| Compound | System | Functional | Result |
|---|---|---|---|
| otherwise H-covered Si(001)-2×1 | reaction C2H2(g) → C2H2* (addition to dangling bonds; one C atom bonds to each site) at the two atoms of one dimer (bare Si and bare Si), 2.36 nm² cell | r²SCAN+rVV10 | newly formed C-Si bond length in the product (shorter of two) 1.90 angstrom; newly formed C-Si bond length in the product (longer of two) 1.90 angstrom |
| otherwise hydrogen-terminated 4H-SiC(000-1) surface with steps one bilayer high | reaction C2H4(g) → C2H4* (addition to dangling bonds; one C atom bonds to each site) at an atom of a step's edge and a top atom bonded to it (bare Si and bare C), 2.62 nm² cell | r²SCAN+rVV10 | length of the newly formed C-Si bond in the product 1.90 angstrom; product-state bond length of the newly formed C–C bond 1.57 angstrom |
| alpha-cristobalite SiO2 (101) surface bearing 4.9 F per square nanometre | ligand transfer F* + AlCl(CH3)2 → CH3* + AlFCl(CH3), which hands CH3 to a top Si atom (originally bonded to 3 O and 1 F), 1.63 nm² cell | r²SCAN+rVV10 | new C–Si bond length in the product 1.83 angstrom |